Computed values

## the reaction N2O* → N2* + O* on Ir(111) precovered with 2.9 CH2CHCH2 per nm², 1.03 nm² cell
RPBE//rev-vdW-DF2 results
remark: the reactant is unbound in this method, so this means little
activation barrier from the adsorbed reactant: 0.04 eV

## dissociation of adsorbed N2H4 into 2 adsorbed NH2 on Rh(211) at a Cl precoverage of 5.6 nm⁻², simulation cell of 1.07 nm² in the surface plane
rev-vdW-DF2 results
remark: this method missed its lab check on clean surfaces' barriers
activation barrier from the adsorbed reactant: 0.82 eV
reverse activation barrier from the separately adsorbed products: 1.68 eV
energy of the transition state less that on the clean surface, both relative to the gas: 0.39 eV